First-principles data

Calculations on MgCdZn3Se5 in No. 44 with r²SCAN yield a minimum optical phonon frequency ω_min at the Γ point (imaginary modes negative) of 39.87 cm-1, an average ε_∞ of 5.935 and a directionally averaged long-wavelength refractive index of 2.436.

Calculations on Mg2Zn2S3Te in No. 156 (on the lattice of Cd2Zn2S3Te) with MS0 yield a calculated direct gap E_g,dir of 0.704 eV.

Calculations on Ag5Pt in No. 65 with SevenNet-0 (machine-learned potential) yield a formation energy per atom of 0.01 eV/atom.

With PBEsol, we obtain for YZn3Ru2 in No. 65 a minimum optical phonon frequency ω_min at the Γ point (imaginary modes negative) of 32.87 cm-1.

With r²SCAN, we obtain for Pb4SSeTe2 in No. 166 a calculated bandgap energy of 0.87 eV.

With BLYP, we obtain for rock-salt stannous telluride (+3% uniaxial strain along [110], other dimensions held) a strain-induced change in total energy of 5.930 meV/atom and a σ_uniaxial (tensile > 0) of 1.711 GPa.

With r2SCAN+rVV10, we obtain for Al3As3Si3SeS2 in No. 157 an alloy formation enthalpy from the P3m1 parent compounds AlAsSiS and AlAsSiSe of -1.704 meV/atom.

Calculations on NbNiSi2 in P4/nmm with PBEsol yield an elastic stiffness constant C13 of 126.6 GPa, an elastic stiffness constant C33 of 277.5 GPa, an elastic stiffness constant C44 of 145.9 GPa, a largest on-site spin moment of 0.119 μ_B, a Poisson's ratio (Voigt–Reuss–Hill average) of 0.242 and a v_L (polycrystal) of 7.302 km/s.

Calculations on Ga6N2P2SbAs in No. 1 with PBEsol yield a formation energy per atom of -0.21 eV/atom.

With PBEsol, we obtain for AgRhCu3 in No. 10 an atomic volume of 13.0 A^3/atom.

With PBEsol+D3(BJ), we obtain for Cu4Cd2SiGeS8 in No. 6 a calculated bandgap energy of 0.59 eV.

With GFN1-xTB (tight binding), we obtain for SnSi2 in No. 74 an atomic volume of 24.7 A^3/atom.

Calculations on Mg4Te3O in No. 215 with PBEsol yield a minimum optical phonon frequency ω_min at the Γ point (imaginary modes negative) of 46.97 cm-1.

With r²SCAN, we obtain for Cd2Zr2Zn in No. 139 a crystal density of 7.854 g/cc, an average distance from each atom to its closest neighbor of 2.945 Å, an a-axis lattice constant of 3.137 Å, a c-axis length of 20.30 Å and an average of the 12 shortest interatomic distances from the Cd site of 3.095 Å.

Calculations on CdHgSSe in No. 160 with PBEsol yield a formation energy per atom of -0.39 eV/atom.

Calculations on TiAs in P63/mmc (at 2.5 GPa) with LAK yield a calculated bandgap energy of 0.00 eV.

Calculations on ordered Mg0.75Zn0.25Se in No. 8 with PBEsol yield a polycrystalline shear wave velocity of 2.104 km/s and an elastic-constant Debye temperature T_D of 240.3 K.

With HISS+SOC, we obtain for K2Ca2SbBi in No. 99 an atomic volume of 40.3 A^3/atom.

Calculations on VWNbC3 in No. 44 with r²SCAN yield a DOS near E_F (about ±0.2 eV) of 0.499 states/eV per atom, a direction-averaged Drude plasma frequency of 6.718 eV and an orientation-averaged ρλ product of 6.664 10⁻¹⁶ Ω m².

With evGW@r2SCAN, we obtain for Sc2GaAl2N5 in No. 160 a calculated direct gap E_g,dir of 3.302 eV.

With PBEsol, we obtain for Co3Ga2Ge2 in No. 71 (remark: without LO-TO splitting) a highest phonon wavenumber at q = 0 (without LO–TO splitting) of 293 cm-1.

With r²SCAN, we obtain for RhLiCu4 in F-43m a room-temperature resistivity of 16.3 μΩ-cm.

Calculations on Ba2SrTeS2 in No. 8 with HSE06 yield a calculated bandgap energy of 2.51 eV.

Calculations on Cs2NaNbSe4 in No. 121 with MS1 yield a m_h* (harmonic average over directions) of 1.538 mₑ.

Calculations on hexagonal lanthanum sesquioxide (+1% uniaxial strain along [1-100]) with DD-RSH-CAM yield a calculated bandgap energy of 6.29 eV. In experiments on unstrained La2O3 (P-3m1), the band gap is 5.7 eV.

With HSE06, we obtain for K2Cs2SSe in No. 99 a crystal density of 3.099 g/cc, an average distance from each atom to its closest neighbor of 3.192 Å, an a-axis lattice constant of 5.299 Å, a c-axis length of 8.682 Å and an average of the 12 shortest interatomic distances from the Cs site of 3.833 Å.

Calculations on BaAg2P2 in I4/mmm with MACE-MPA-0 (machine-learned potential) yield an atomic volume of 21.2 A^3/atom.

With HSE06, we obtain for Cu2Sc2STe3 in No. 5 (+1% biaxial strain in the (100) plane) an atomic volume of 23.8 A^3/atom.

Calculations on BaSr2CaSe4 in No. 65 with HSE06 yield a calculated bandgap energy of 2.88 eV.

With LDA (VWN), we obtain for Ti2VAu in No. 123 a Fermi-surface average of v_F of 3.116 10⁵ m/s.

With HSE06, we obtain for GaAlInBP4 in No. 6 a calculated bandgap energy of 1.26 eV.

Calculations on MgIr2Ga in No. 225 with HSE06 yield an atomic volume of 14.0 A^3/atom.